[r2SCAN+rVV10] BaZrN₂ (P4/nmm): magnetic moment per atom = 0.0 μ_B/atom
[r2SCAN] Sc₃InO (Pm3̄m): magnetic moment per atom = 0.0 μ_B/atom
[r2SCAN] Mn₄FeGa₃ (P3̄1m) (remark: the magnetic order is undecided): magnetic moment per atom = 2.0 μ_B/atom
[r2SCAN] A15 V₃Si (remark: the magnetic order is undecided): magnetic moment per atom = 0.2 μ_B/atom